W6Ag (space group C2/m), (110) surface, 8.1 Å film
functional: r2SCAN+rVV10
remark: doubtful: it includes the strain energy of another functional's geometry
surface energy γ: 3.75 J/m2

rhombohedral BaRh2In (space group R-3m), (10-10) surface plane, film 8.0 angstroms in thickness
functional: r2SCAN+SOC
remark: doubtful: it includes the strain energy of another functional's geometry
surface energy γ: 1.14 J/m2

trigonal GaAl2As3 (space group P3m1), (11-20) surface plane, film 4.0 angstroms in thickness
functional: MACE-MPA-0 (machine-learned potential)
surface energy γ: 0.60 J/m2

monoclinic IrSi (space group P2_1/c), (100) surface plane, film 4.2 angstroms in thickness
functional: MACE-MPA-0 (machine-learned potential)
surface energy γ: 1.62 J/m2

tetragonal Sc4Ru3Fe (space group I4/mmm), (100) surface plane, film 4.5 angstroms in thickness
functional: MACE-MPA-0 (machine-learned potential)
surface energy γ: 1.51 J/m2

cubic MgYAuAg (space group F-43m), (110) surface plane, film 4.9 angstroms in thickness
functional: HSE06
remark: doubtful: it includes the strain energy of another functional's geometry
surface energy γ: 0.97 J/m2

NbMoPd4 (space group Pmmm), (110) surface, 4.5 Å film
functional: PET-MAD-S 1.6 (machine-learned potential)
surface energy γ: 1.84 J/m2

tetragonal Hf5SnSb2 (space group I4/mcm), (101) surface plane, film 7.5 angstroms in thickness
functional: PBEsol
surface energy γ: 1.46 J/m2

gamma-LiFeO2, (001) surface plane, film 6.1 angstroms in thickness
functional: MACE-MPA-0 (machine-learned potential)
surface energy γ: 0.81 J/m2

orthorhombic CoPd2 (space group Immm), (010) surface plane, film 9.2 angstroms in thickness
functional: AM05
remark: doubtful: it includes the strain energy of another functional's geometry
surface energy γ: 2.25 J/m2

orthorhombic Ca2ZrO4 (space group Pbam), (100) surface plane, film 11.4 angstroms in thickness
functional: rigid-ion Morse (force field)
surface energy γ: 1.61 J/m2

hexagonal LaIrZn (space group P-6m2), (11-20) surface plane, film 6.5 angstroms in thickness
functional: PBEsol
surface energy γ: 1.30 J/m2